Computed values

compound, space group, system, theory, highest power factor over relaxation time (300 K) [×10¹⁰ W/(m K² s)], highest power factor over relaxation time (600 K) [×10¹⁰ W/(m K² s)], highest power factor over relaxation time (900 K) [×10¹⁰ W/(m K² s)]
half-Heusler BiNiLu, F-43m, free carriers (electrons), HSE06+SOC, 21, 49, 82